First-principles data

With r²SCAN, we obtain for wz-AlN with a cation-site Lu concentration of 16.7% (zero pressure, single Al₄₀Lu₈N₄₈ SQS realization, uniform (no nucleation or domain walls) switching through the layered hexagonal structure) (remark: the same calculation in r2SCAN+rVV10 missed its lab check; real films switch at far lower fields) an intrinsic coercive field from the maximum slope of the switching path, forward of 26.4 MV/cm and an intrinsic coercive field from the maximum slope of the switching path, backward of 26.2 MV/cm.
Calculations on polar orthorhombic (Pca21) Hf₀.₅Zr₀.₅O₂ with Lu on 3.12% of the cation sites and Ta on 3.12% of the cation sites (zero pressure, single Hf₁₅Zr₁₅LuTaO₆₄ SQS realization, uniform (no nucleation or domain walls) switching through the tetragonal phase) with r2SCAN+rVV10 (remark: this method missed its lab check; real films switch at far lower fields) yield an intrinsic coercive field from the maximum slope of the switching path, forward of 14.4 MV/cm and an intrinsic coercive field from the maximum slope of the switching path, backward of 14.5 MV/cm.
Calculations on Pca2₁ HfO₂ with 6.25% Nd on cation sites, compensated by vacancies on 1.56% of O sites (zero pressure, single Hf₃₀Nd₂O₆₃ SQS realization, uniform (no nucleation or domain walls) switching through the tetragonal phase) with LDA (remark: the same calculation in r2SCAN+rVV10 missed its lab check; the tetragonal structure is distorted; real films switch at far lower fields) yield an intrinsic coercive field from the maximum slope of the switching path, forward of 19.7 MV/cm and an intrinsic coercive field from the maximum slope of the switching path, backward of 16.3 MV/cm.
Calculations on polar orthorhombic (Pca21) Hf0.5Zr0.5O2 with La on 6.25% of the cation sites and compensating vacancies on 1.56% of the O sites ((001) film at -3% biaxial strain, one quasi-random Hf15Zr15La2O63 cell, uniform polarization reversal through the tetragonal structure) with PBEsol (remark: the same calculation in r2SCAN+rVV10 missed its lab check; the tetragonal structure is distorted; real films switch at far lower fields) yield an intrinsic coercive field from the maximum slope of the switching path, forward of 19.2 MV/cm and an intrinsic coercive field from the maximum slope of the switching path, backward of 13.3 MV/cm.
Calculations on wurtzite Al₀.₇₅Sc₀.₂₅N:Ge with 12.5% cation-site substitution and 4.17% of cation sites vacant for charge compensation (zero pressure, single Al₂₈Sc₁₂Ge₆N₄₈ SQS realization, uniform (no nucleation or domain walls) switching through the layered hexagonal structure) with PBEsol (remark: the same calculation in r2SCAN+rVV10 missed its lab check; real films switch at far lower fields) yield an intrinsic coercive field from the maximum slope of the switching path, forward of 15.2 MV/cm and an intrinsic coercive field from the maximum slope of the switching path, backward of 16.4 MV/cm.
Calculations on polar orthorhombic (Pca21) ZrO2 with Al on 3.12% of the cation sites, Sc on 3.12% of the cation sites and compensating vacancies on 1.56% of the O sites (stress-free, one quasi-random Zr30AlScO63 cell, uniform polarization reversal with oxygen crossing the cation planes, through Pbcm) with r2SCAN+rVV10 (remark: this method missed its lab check; real films switch at far lower fields) yield an intrinsic coercive field from the maximum slope of the switching path, forward of 13.0 MV/cm and an intrinsic coercive field from the maximum slope of the switching path, backward of 13.2 MV/cm.
Calculations on polar orthorhombic (Pca21) HfO2 with Mg on 3.12% of the cation sites and compensating vacancies on 1.56% of the O sites ((111) film at -1% biaxial strain, one quasi-random Hf31MgO63 cell, uniform polarization reversal with oxygen crossing the cation planes, through Pbcm) with LDA (remark: the same calculation in r2SCAN+rVV10 missed its lab check; real films switch at far lower fields) yield an intrinsic coercive field from the maximum slope of the switching path, forward of 20.0 MV/cm and an intrinsic coercive field from the maximum slope of the switching path, backward of 18.9 MV/cm.
With PBEsol, we obtain for wurtzite AlN with Dy on 33.3% of the cation sites (stress-free, one quasi-random Al32Dy16N48 cell, uniform polarization reversal through the layered hexagonal structure) (remark: the same calculation in r2SCAN+rVV10 missed its lab check; real films switch at far lower fields) an intrinsic coercive field from the maximum slope of the switching path, forward of 20.7 MV/cm and an intrinsic coercive field from the maximum slope of the switching path, backward of 22.2 MV/cm.
Calculations on Pca2₁ ZrO₂ with 6.25% Sc on cation sites, compensated by vacancies on 1.56% of O sites ((111) layer under equibiaxial strain of +2%, one Zr₃₀Sc₂O₆₃ special quasi-random cell, domain-wall-free polarization reversal through the tetragonal phase) with PBEsol (remark: the same calculation in r2SCAN+rVV10 missed its lab check; real films switch at far lower fields) yield an intrinsic coercive field from the maximum slope of the switching path, forward of 5.6 MV/cm and an intrinsic coercive field from the maximum slope of the switching path, backward of 6.0 MV/cm.
With PBEsol, we obtain for the polar o-phase of ZrO₂ (Pca2_1) with Si substituting 6.25% of the cations and 1.56% of the O sites left vacant without charge compensation (zero pressure, single Zr₃₀Si₂O₆₃ SQS realization, uniform (no nucleation or domain walls) switching through the tetragonal phase) (remark: the same calculation in r2SCAN+rVV10 missed its lab check; real films switch at far lower fields) an intrinsic coercive field from the maximum slope of the switching path, forward of 25.0 MV/cm and an intrinsic coercive field from the maximum slope of the switching path, backward of 9.7 MV/cm.
Calculations on Pca2₁ ZrO₂ with 3.12% Pb on cation sites, compensated by vacancies on 1.56% of O sites (zero stress, one Zr₃₁PbO₆₃ SQS supercell, coherent switching, oxygen moving across the cation planes, Pbcm pathway) with LDA (remark: the same calculation in r2SCAN+rVV10 missed its lab check; real films switch at far lower fields) yield an intrinsic coercive field from the maximum slope of the switching path, forward of 13.8 MV/cm and an intrinsic coercive field from the maximum slope of the switching path, backward of 13.8 MV/cm.
Calculations on Ca-doped, O-deficient Pca2_1 ZrO₂ with Ca on 3.12% of cation sites and O vacancies on 1.56% (charge-compensating) plus 1.56% (uncompensated) of the O sites (zero stress, one Zr₃₁CaO₆₂ SQS supercell, coherent switching, oxygen moving across the cation planes, Pbcm pathway) with PBEsol (remark: the same calculation in r2SCAN+rVV10 missed its lab check; real films switch at far lower fields) yield an intrinsic coercive field from the maximum slope of the switching path, forward of 14.2 MV/cm and an intrinsic coercive field from the maximum slope of the switching path, backward of 14.1 MV/cm.
With r2SCAN+rVV10, we obtain for wz-Al₀.₈₃Sc₀.₁₇N with a cation-site Gd concentration of 16.7% (zero pressure, single Al₃₂Sc₈Gd₈N₄₈ SQS realization, uniform (no nucleation or domain walls) switching through the layered hexagonal structure) (remark: this method missed its lab check; real films switch at far lower fields) an intrinsic coercive field from the maximum slope of the switching path, forward of 20.3 MV/cm and an intrinsic coercive field from the maximum slope of the switching path, backward of 23.1 MV/cm.
Calculations on wz-AlN with a cation-site B concentration of 16.7% ((0001) film, -2% biaxial strain, Al₄₀B₈N₄₈ SQS cell, homogeneous polarization switching via the h-BN-like structure) with r2SCAN+rVV10 (remark: this method missed its lab check; real films switch at far lower fields) yield an intrinsic coercive field from the maximum slope of the switching path, forward of 44.5 MV/cm and an intrinsic coercive field from the maximum slope of the switching path, backward of 44.1 MV/cm.
Calculations on Pca2₁ HfO₂ with an uncompensated oxygen-vacancy concentration of 1.56% of the O sublattice ((001) film at +2% biaxial strain, Hf32O63 cell, uniform polarization reversal with oxygen crossing the cation planes, through Pbcm) with r²SCAN (remark: the same calculation in r2SCAN+rVV10 missed its lab check; real films switch at far lower fields) yield an intrinsic coercive field from the maximum slope of the switching path, forward of 17.2 MV/cm and an intrinsic coercive field from the maximum slope of the switching path, backward of 17.3 MV/cm.
With r2SCAN+rVV10, we obtain for wurtzite GaN with Lu on 25% of the cation sites (stress-free, one quasi-random Ga36Lu12N48 cell, uniform polarization reversal through the layered hexagonal structure) (remark: this method missed its lab check; real films switch at far lower fields) an intrinsic coercive field from the maximum slope of the switching path, forward of 27.6 MV/cm and an intrinsic coercive field from the maximum slope of the switching path, backward of 26.4 MV/cm.